DFT results

With r²SCAN, we obtain for BaTeSeS [Pmm2] a density of 5.160 g cm⁻³, a mean NN distance of 2.878 Å, a mean nearest-neighbour (NN) distance of selenium for a coordination number of 2 of 2.749 Å and a mean nearest-neighbour (NN) distance of sulfur for a coordination number of 2 of 2.700 Å.